DFT results

- Mo(110)/wz-Al0.67Sc0.33N(0001)/Mo(110) heterostructure under short-circuit conditions, 8 cation planes thick, ordered alloy with zigzag chains of the rarer cation, bcc Mo strained to fit the film, single domain, with Si in place of all the outermost cations at its top interface, at the top electrode: PBEsol with a finer k-mesh on r2SCAN+rVV10 geometries (remark: the same calculation in r2SCAN+rVV10 missed its lab check; an interface reacted; includes any change in the interface's bonding) n-type Schottky barrier for P away from the electrode relative to P toward it -1.17 eV
- a shorted capacitor of polar (Pca21) HfO2 (001) between W(110) electrodes, 8 cation planes thick, bcc W strained to fit the film, abrupt single-domain model, polarization counted from cubic fluorite, with 1/2 N added for each outermost cation at its top interface, at the top electrode: PBEsol with a finer k-mesh on r2SCAN+rVV10 geometries (remark: the same calculation in r2SCAN+rVV10 missed its lab check; includes any change in the interface's bonding) n-type Schottky barrier for P away from the electrode relative to P toward it -0.06 eV
- Ru/o-ZrO2/Ru stack in short circuit ((111)-oriented Pca2_1 film, (0001)-oriented metal), 6 cation planes thick, hcp Ru strained to fit the film, abrupt single-domain model, polarization counted from cubic fluorite, with 1/2 F added for each outermost cation at its top interface, at the bottom electrode: PBEsol with a finer k-mesh on r2SCAN+rVV10 geometries (remark: the same calculation in r2SCAN+rVV10 missed its lab check; rough, as the potential in the film isn't linear; includes any change in the interface's bonding) n-type Schottky barrier for P away from the electrode relative to P toward it -0.13 eV
- a shorted capacitor of wurtzite Al0.67Sc0.33N (0001) between Ti-ended TiN(111) electrodes, 8 cation planes thick, ordered alloy with zigzag chains of the rarer cation, rock-salt TiN strained to fit the film, abrupt single-domain model, with Ta in place of the metal of the electrode's first plane at its top interface, at the top electrode: PBEsol on r2SCAN+rVV10 geometries (remark: the same calculation in r2SCAN+rVV10 missed its lab check; the electrode is strained by up to 5.6%; an electrode reconstructed; includes any change in the interface's bonding) n-type Schottky barrier for P away from the electrode relative to P toward it -0.81 eV
- Mo/o-ZrO2/Mo stack in short circuit ((001)-oriented Pca2_1 film, (110)-oriented metal), 8 cation planes thick, bcc Mo strained to fit the film, abrupt single-domain model, polarization counted from cubic fluorite, with 1 O removed for each outermost cation at its top interface, at the top electrode: RPBE on r2SCAN+rVV10 geometries (remark: the same calculation in r2SCAN+rVV10 missed its lab check; includes any change in the interface's bonding) n-type Schottky barrier for P away from the electrode relative to P toward it 0.68 eV
- Ti/o-Hf0.5Zr0.5O2/Ti stack in short circuit ((001)-oriented Pca2_1 film, (0001)-oriented metal), 8-cation-layer ordered-alloy film, hcp Ti coherently strained to it, single domain, atomically abrupt interfaces, cubic fluorite as the polarization reference: PBEsol with a finer k-mesh on r2SCAN+rVV10 geometries (remark: the same calculation in r2SCAN+rVV10 missed its lab check; includes any change in the interface's bonding) n-type Schottky barrier for P away from the electrode relative to P toward it 0.47 eV
- Mo/o-Hf0.5Zr0.5O2/Mo stack in short circuit ((001)-oriented Pca2_1 film, (110)-oriented metal), 8 cation layers thick, ordered alloy under -2% biaxial strain, bcc Mo strained to match the film, abrupt interfaces, single domain, polarization relative to cubic fluorite: PBEsol with a finer k-mesh on r2SCAN+rVV10 geometries (remark: the same calculation in r2SCAN+rVV10 missed its lab check; includes any change in the interface's bonding) n-type Schottky barrier for P away from the electrode relative to P toward it -0.22 eV
- slab of Pca2_1 Hf0.5Zr0.5O2(111) in contact on both sides with the (111) surface of short-circuited platinum electrodes, 6 cation planes thick, ordered alloy, fcc Pt strained to fit the film, abrupt single-domain model, polarization counted from cubic fluorite, with Al in place of all the outermost cations and 1/2 O removed for each outermost cation at its top interface, at the bottom electrode: PBEsol with a finer k-mesh on r2SCAN+rVV10 geometries (remark: the same calculation in r2SCAN+rVV10 missed its lab check; an electrode reconstructed; includes any change in the interface's bonding) n-type Schottky barrier for P away from the electrode relative to P toward it 0.09 eV
- short-circuited TiN(111)/HfO2(001)/TiN(111) capacitor with a polar Pca2_1 film and Ti-terminated electrodes, 8 cation planes thick, rock-salt TiN strained to fit the film, abrupt single-domain model, polarization counted from cubic fluorite, with 1/2 F added for each outermost cation at its top interface, at the top electrode: TASK on r2SCAN+rVV10 geometries (remark: the same calculation in r2SCAN+rVV10 missed its lab check; includes any change in the interface's bonding) n-type Schottky barrier for P away from the electrode relative to P toward it 0.62 eV
- wurtzite-type ZnO(0001) capacitor with Ti-terminated TiC(111) electrodes at zero bias, 8 cation layers thick, rock-salt TiC strained to match the film, single domain: LDA on r2SCAN+rVV10 geometries (remark: the same calculation in r2SCAN+rVV10 missed its lab check; the electrode is strained by up to 5.7%; an interface reacted; sensitive to the k-mesh; a band edge is near the Fermi level in r2SCAN+rVV10, so carriers may spill into the film; includes any change in the interface's bonding) n-type Schottky barrier for P away from the electrode relative to P toward it -1.38 eV
- a shorted capacitor of polar (Pca21) Hf0.5Zr0.5O2 (001) between Re(0001) electrodes, 8 cation planes thick, ordered alloy, hcp Re strained to fit the film, abrupt single-domain model, polarization counted from cubic fluorite: PBEsol on r2SCAN+rVV10 geometries (remark: the same calculation in r2SCAN+rVV10 missed its lab check; the electrode is strained by up to 5.5%; includes any change in the interface's bonding) n-type Schottky barrier for P away from the electrode relative to P toward it -0.87 eV
- W/o-Hf0.5Zr0.5O2/W stack in short circuit ((001)-oriented Pca2_1 film, (110)-oriented metal), 8 cation planes thick, ordered alloy, bcc W strained to fit the film, abrupt single-domain model, polarization counted from cubic fluorite, with Mo in place of the metal of the electrode's first plane at its top interface, at the bottom electrode: PBEsol with a finer k-mesh on r2SCAN+rVV10 geometries (remark: the same calculation in r2SCAN+rVV10 missed its lab check; includes any change in the interface's bonding) n-type Schottky barrier for P away from the electrode relative to P toward it -0.47 eV